First-principles data

Crystal; Symmetry; Method; Crystal density [g/cm3]; Mean distance to the closest neighbouring atom [Å]; Unit-cell parameter a [Å]; b lattice parameter [Å]; c-axis lattice parameter [Å]; Interaxial angle β in the conventional cell [degrees]
CsRb₃Pd₂Se₄; Cm, #8; HSE; 4.974; 2.915; 11.03; 7.755; 7.634; 110.2